Computed values

r²SCAN gives a Fe$_7$CoRh$_6$(107) slab in P4/mmm, tetragonal an E$_{vac}$ − E$_F$ of 4.80 eV.

r2SCAN+D4 predicts that a bismuth antimonide(401) slab in C2/m, monoclinic has an E$_{vac}$ − E$_F$ of 4.25 eV.

r²SCAN gives a Nb$_4$Mn$_6$BeZn(0001) slab in P-3m1, trigonal an E$_{vac}$ − E$_F$ of 3.83 eV.

PBEsol predicts that the (10-11) surface of Cr5Si3 in P63/mcm has an E$_{vac}$ − E$_F$ of 4.45 eV.

r²SCAN predicts that a Fe$_9$Co$_4$(310) slab in I4/m, tetragonal has an E$_{vac}$ − E$_F$ of 4.64 eV.

r²SCAN gives a Ti$_2$Cu$_3$Al(11-20) slab in P6$_3$/mmc, hexagonal an E$_{vac}$ − E$_F$ of 4.33 eV.

r²SCAN gives a TcMn$_2$Os(221) slab in P4/mmm, tetragonal an E$_{vac}$ − E$_F$ of 4.22 eV.

r²SCAN predicts that a MnCo$_3$(0001) slab in P6$_3$/mmc, hexagonal has an E$_{vac}$ − E$_F$ of 4.48 eV.

r²SCAN gives a ZrCo$_3$(11-26) slab in R-3m, rhombohedral an E$_{vac}$ − E$_F$ of 4.19 eV.

r2SCAN+rVV10 gives a CaHgGe(210) slab in Pnma, orthorhombic an E$_{vac}$ − E$_F$ of 3.83 eV.

r²SCAN predicts that a ScZn$_2$(21-30) slab in P6$_3$/mmc, hexagonal has an E$_{vac}$ − E$_F$ of 3.88 eV.

r²SCAN gives a Co$_5$Ga$_6$(001) slab in Immm, orthorhombic an E$_{vac}$ − E$_F$ of 4.50 eV.